Simulation summary

r2SCAN molecular dynamics run on H-passivated Si(111) (initially one H per top-layer Si) with HF added at a coverage of 3.5 nm⁻², recoil ejection of SiH2F from the surface, recoil: 4.737 eV to whole SiH2F, direction: outward normal, surface attachment: 1 Si-Si bond, depth of group's Si below highest atom: 0.64 Å, cell: 1.15 nm², temperature: 0 K, one trajectory finished: SiH2F center-of-mass kinetic energy along the surface normal at 13.3 fs = 3.96 eV, SiH2F center-of-mass kinetic energy along the surface normal at 26.8 fs = 2.94 eV, SiH2F center-of-mass kinetic energy along the surface normal at 41.8 fs = 2.04 eV, SiH2F center-of-mass kinetic energy along the surface normal at 61.3 fs = 1.18 eV, SiH2F center-of-mass kinetic energy along the surface normal at 91.3 fs = 0.45 eV, SiH2F center-of-mass kinetic energy along the surface normal at 139.3 fs = 0.20 eV